DFT results

Formula  Symmetry  Case  Method  Remark  Calculated band-gap energy [eV]  measured
SrLiP  P6₃/mmc  -  DFT (r2SCAN)  -  1.74  -
SrIn₂O₄  I4/mmm  -  DFT-LDA  -  0.86  SrIn2O4 (tunnel structure, Pnma): band gap = 3.6 eV
B6P2AsSb3  P3m1  -  r2SCAN+D3(BJ)  -  0.19  -
Ti2Zr2O  P4/mmm  -  vdW-DF  -  0.00  -
Zn₂RhAl₃  R3̄m  10 GPa  HSEsol  -  0.00  -
VS2  P-6m2  on the lattice of MoS2  HSE06+D3(BJ)  doubtful  0.82  -
MgHg₂Zn₂Te₅  R3m  R3m ordering, 43% unlike pairs  HSE12s  -  1.14  -
Y2FeNiGe4  Amm2  -  hybrid DFT (HSE06)  -  0.00  -
CuCo₂IO₆  R3  -  hybrid DFT (HSE06)  -  0.00  -
Zr2BAs  Cmcm  -  DFT-LDA  -  0.00  -
WV₂MoSe₈  Cm  -  r2SCAN-L  -  0.00  -
CuTlSeS  P4̄  -  hybrid DFT (HSE06)  -  0.00  -
PdAsSe  P2₁3  -  DFT (r2SCAN)  -  0.00  -
WMo₂S₂Te₄  P3m1  +2% uniaxial deformation along [112̄0], cell otherwise fixed  vdW-DF2  -  0.00  -
YNbSe₄  I4₁/a  6 GPa  hybrid DFT (HSE06)  -  1.01  -
C5FeO5  C2/c  at 0.5 GPa  r2SCAN+D3(BJ)  -  3.83  -
ScAg₅As  P4/mmm  -  r2SCAN+rVV10  -  0.00  -
Bi₅SbS₄Te₅  P3m1  ε_biax = +1% in the (0001) plane  SG4  -  0.19  -
Ga₂STe₂  R3̄m  -  vdW-DF2  -  0.00  -
Cu₂HgSiTe₄  Pmn2₁  -  B1WC  -  0.97  -
FeCoSe  P3̄m1  -  LDA (VWN)  -  0.00  -
La4NbSe2S  Fmmm  on the lattice of La4SbSe2S  PBEsol+DMFT  -  0.00  -
YInI  P-3m1  -  vdW-DF2  doubtful: the gap is so narrow that the bands may be crossed or inverted  0.12  -
C₁₀H₆S₂  P1̄  -  HSE06+D3  -  3.31  -